Computed values

Formula; Symmetry; Theory; Result
monoclinic SnHfO₄; P2/c, no. 13; r2SCAN; formation enthalpy -2.8 eV per atom
Fm-3m Yb(111) on R-3m YOF(0001); -; r2SCAN+rVV10; "closest atomic contact across the interface 2.32 Å; dipole potential step across the interface 0.817 eV"